{"compound": "Re at the bcc-Mo Σ17 (530)[001] symmetric tilt grain boundary", "system": "solute coverage of one atom per 0.87 nm²", "method": "PBEsol", "remark": "only its sign in r2SCAN was checked against measurements", "Δ(2γ_int) per solute atom in the Rice-Wang model, solute at its most stable site on either fracture surface (negative = embrittling) [eV]": 0.28}
{"compound": "gas-phase dissociative electron attachment e⁻ + CoCl2(OMe2) → CoCl2⁻ + Me2O", "method": "r2SCAN-D4//ωB97X-D3(BJ)", "remark": "not checked against measurements", "thermochemical threshold Eth(0 K) [eV]": -1.69}
{"compound": "amorphous InGaZnO4 of low density (5.24 g/cm³)", "system": "H atom (of a hydroxyl; nearest O at 0.966 and 2.39 Å; its O has Zn at 1.96 Å (which has 4 O), In at 2.13 Å (5 O)) at interstitial H (charge +1; as a hydroxyl; nearest metals Zn at 2.5 Å, In at 2.7 Å, Ga at 3.2 Å, Ga at 3.4 Å and Zn at 3.5 Å)", "method": "LAK on r2SCAN geometries", "remark": "such values missed their lab check, which had only other elements; a learned potential made the glass", "C_Q (e²qQ/h) of ²H [MHz]": 0.302, "asymmetry parameter η of the electric field gradient tensor": 0.03}
{"compound": "bare anatase TiO2(101)", "system": "recoil ejection of O from the surface, O recoil perpendicular to and away from the surface, site 0.64 Å below the outermost atom, 3 O–Ti surface bonds, cell area 1.16 nm², 0 K", "method": "r2SCAN+rVV10 on r2SCAN geometries", "remark": "not checked against measurements", "neutral O removal energy at frozen geometry [eV]": 8.92}
{"compound": "oxidative attack of CH3C(O)OOH on the Si–H bond of the SiGe model cluster Si(GeH3)(SiH3)(OH)-H in aqueous solution", "system": "stepwise oxidative pathway, 1 M etchant, 3 added explicit waters", "method": "LC-ωPBE-D3(BJ)/SMD//B3LYP-D4", "remark": "this method missed its lab check", "largest free energy barrier at 25 °C measured from the reactants or any preceding minimum [kJ mol⁻¹]": 117.0, "log10 of the reaction rate per bond in 1/s from the Eyring equation at 25 °C with 1 M etchant": -7.7}
{"compound": "reaction Ta(N(CH3)2)2* → Ta(N(CH3)2)* + N(CH3)2* on Si-terminated TaSi2(10-12)", "method": "harmonic transition-state theory on r2SCAN+rVV10//rev-vdW-DF2", "remark": "the same calculation in rev-vdW-DF2 missed its lab check on barriers", "base-10 logarithm of the forward reaction rate constant in s⁻¹ at 200 °C": 6.5, "base-10 logarithm of the forward reaction rate constant in s⁻¹ at 300 °C": 7.7, "base-10 logarithm of the forward reaction rate constant in s⁻¹ at 400 °C": 8.6, "300 °C reverse rate constant per site at unit coverages, log10(k/s⁻¹)": 6.7}
{"compound": "isolated neutral V–Ba diatomic system", "system": "unrestricted formalism, lowest electronic state obtained", "method": "scalar-relativistic MP2", "remark": "less sure, as one determinant describes the pair poorly; unlike r2SCAN's", "net number of unpaired electrons at 1.4 Å": 1, "net number of unpaired electrons at 2 Å": 1}
{"compound": "monoclinic HfO2", "system": "P-on-O substitution (P_{O}), O_3c site, defect charge +5, P relaxed to an interstitial-like position next to the vacated site, n_def = 1×10²⁰ cm⁻³, without scattering by free carriers", "method": "HSE06 (partly with r2SCAN force constants) + T-matrix and Boltzmann transport", "remark": "the same calculation in r2SCAN missed its lab check on dopants that give free carriers; the host's anharmonic force constants fit less well than usual", "average phonon-defect scattering rate at 1.5 THz due to the mass difference only [ns⁻¹]": 0.0088, "average phonon-defect scattering rate at 2 THz due to the mass difference only [ns⁻¹]": 0.028, "average phonon-defect scattering rate at 3 THz due to the mass difference only [ns⁻¹]": 0.19, "average phonon-defect scattering rate at 4 THz due to the mass difference only [ns⁻¹]": 1.9, "average phonon-defect scattering rate at 6 THz due to the mass difference only [ns⁻¹]": 15, "average phonon-defect scattering rate at 8 THz due to the mass difference only [ns⁻¹]": 25}
{"compound": "bare, unpassivated NiSi(010) (space group No. 62, Pnma setting, b shortest)", "system": "F atom (bonded to Si of the surface) of reacted HF (split into F (on Si) and H (on Si)), 0.89 nm⁻² coverage", "method": "RPBE ΔSCF on r2SCAN+rVV10 geometries", "remark": "its lab check passed, but had no case like this; the thin slab distorts; the surface is metastable, as it has a lower form; other products may be lower", "F 1s core-electron binding energy (CEBE) from EF on a scale anchored to one measured line [eV]": 685.00}
{"compound": "the reaction Rh(CH2CHCH2)2* + H* → Rh(CH2CHCH2)* + CH3CHCH2* on Rh(111)", "method": "harmonic transition-state theory on RPBE//rev-vdW-DF2", "remark": "the saddle is only one stage's, and another may be higher; DFT didn't follow the whole path", "common logarithm of the rate constant of the forward reaction in s⁻¹ per site, at 200 °C and unit coverages": 4.4, "common logarithm of the rate constant of the forward reaction in s⁻¹ per site, at 300 °C and unit coverages": 5.9, "common logarithm of the rate constant of the forward reaction in s⁻¹ per site, at 400 °C and unit coverages": 7.0, "300 °C reverse rate constant per site at unit coverages, log10(k/s⁻¹)": 3.8}
{"compound": "GaP", "space_group": "F-43m, No. 216", "system": "tin on a gallium site at a coherent twin boundary (CTB) on (111), rotation twin, q = +1, ΔE = E(defect at twin) − E(defect in bulk on the polar fault's lower-energy side)", "method": "HSE06 on r2SCAN geometries (VASP)", "remark": "not checked against measurements; uncertain by about 0.005 eV from the potential step across the fault", "E_site (hexagonal stacking, 1.2 Å from the fault midplane toward the anion face) [eV]": -0.019, "segregation energy in a cubic-stacked layer 2.0 Å from the fault centre towards the cation face [eV]": -0.012}
{"compound": "the gas-phase reaction Si(NMe2)3(OEt) → SiH(NMe2)3 + MeCHO", "method": "PBE0-D3(BJ)", "remark": "not checked against measurements", "one-step enthalpy of the transition state relative to the reactants at 298 K [kJ mol⁻¹]": 285.7, "Δ‡S (one step, 298 K, 1 bar) [J/(mol K)]": -12}
{"compound": "NH3* + F* → NH2* + HF* step on the (211) surface of Ir", "method": "r2SCAN+rVV10//rev-vdW-DF2", "remark": "the same calculation in rev-vdW-DF2 missed its lab check; a lower minimum lies just before the saddle", "barrier height from the separately adsorbed reactants [eV]": 0.91}
{"compound": "alpha-quartz SiO2", "space_group": "P3_221, No. 154", "system": "Cu-on-Si substitution (Cu_{Si})", "method": "r2SCAN with HSE06 band edges", "remark": "less sure for a partly filled d or f shell; an unsure finite-size correction; the host's gap may be too narrow; this method missed its lab check", "(-1/-2) thermodynamic transition level above the valence band edge [eV]": 4.93, "(-1/-2) thermodynamic transition level below the conduction band edge [eV]": 2.86}
{"compound": "gas-phase reaction CoCp(CO) + Si(OH)2(OSiH3)2 → CoH(OSi(OH)(OSiH3)2)Cp(CO)", "system": "second reactant: a molecular model of a geminal silanol; surface modeled: silica", "method": "transition-state theory with Eckart tunneling on PBE0-D3(BJ)//ωB97X-D3(BJ)", "remark": "not checked against measurements; needs a change of spin, so may be far slower", "singlet-channel log₁₀[k∞(100 °C)/(cm³ molecule⁻¹ s⁻¹)]": -29.6, "singlet-channel log₁₀[k∞(200 °C)/(cm³ molecule⁻¹ s⁻¹)]": -27.1, "singlet-channel log₁₀[k∞(300 °C)/(cm³ molecule⁻¹ s⁻¹)]": -25.4, "singlet-channel log₁₀[k∞(400 °C)/(cm³ molecule⁻¹ s⁻¹)]": -24.2}
{"compound": "dissociation of CH3CHF into C2H3F and H in the gas phase", "system": "parent molecule: 1-fluoroethyl radical", "method": "PBE0-D3(BJ)//ωB97X-D3(BJ)", "remark": "not checked against measurements", "energy required to break the bond at T = 0 K [eV]": 1.65}
{"compound": "Ag atom adsorbed on free-standing defective graphene with a tetravacancy, one C and its first-neighbour shell being absent", "system": "at the global energy minimum", "method": "r2SCAN+rVV10", "remark": "the spin state depends on the k-mesh", "atomic moment of silver by Hirshfeld analysis [Bohr magnetons]": 0.03, "net spin moment [Bohr magnetons]": 1}
{"compound": "Pb-doped Σ9 (221)[1-10] symmetric tilt grain boundary of fcc Au", "system": "solute coverage of one atom per 0.77 nm²", "method": "PBEsol", "remark": "only its sign in r2SCAN was checked against measurements", "Δ(2γ_int) per solute atom in the Rice-Wang model, solute at its most stable site on either fracture surface (negative = embrittling) [eV]": -0.97}
{"compound": "precursor complex in the gas-phase ligand metathesis of MoO2Br2 with BH3 giving MoH(O)2Br and BH2Br", "system": "spin multiplicity 1", "method": "PBE0-D3(BJ)//ωB97X-D3(BJ)", "remark": "not checked against measurements", "enthalpy relative to the separated reactants at 298 K [kJ mol⁻¹]": -95.7}
{"compound": "hydrogenated a-SiCN containing 39 atom % H (Si36N22C28H54 supercell)", "system": "reaction Si-CH3 + H2S → Si-SH + CH4 of one molecule with one Si-CH3 bond, at the bond giving the lowest saddle point located", "method": "r2SCAN on r2SCAN+rVV10 geometries", "remark": "barely checked against measurements; the glass is a bond-switching model; probably about 0.2 eV too low, to judge by coupled cluster on molecules; a higher saddle may lie on the way", "transition-state energy above the molecule's lowest state beside the bond [eV]": 1.61}
{"compound": "splitting of surface-bound NH into adsorbed hydrogen and nitrogen atoms on Si-terminated NbSi2(10-12)", "method": "optB88-vdW//rev-vdW-DF2", "remark": "the same calculation in rev-vdW-DF2 missed its lab check; the surface itself rearranges", "forward activation barrier from the adsorbed reactant [eV]": 1.48}
{"compound": "HfCo2Si2", "space_group": "I4/mmm, No. 139", "method": "r2SCAN", "remark": "not checked against measurements", "EPC constant λ": 0.222, "λtr along the a axis": 0.250, "transport electron-phonon coupling strength λtr for current along c": 0.231, "logarithmically averaged phonon energy ħω_log [meV]": 21.5}
{"compound": "Ti(NH)F3 adsorbed on the N/Ti-terminated TiN(100) surface", "method": "rev-vdW-DF2", "d(N–H) in the adsorbate [Å]": 1.02}
{"compound": "BuOH adsorbed on bare W(110)", "system": "non-dissociative adsorption, θ = 0.88 nm⁻²", "method": "vdW-DF2", "remark": "the same calculation in r2SCAN+rVV10 missed its lab check", "adsorption energy, defined as E(adsorbate/surface) − E(surface) − E(free adsorbate) [eV]": -0.88}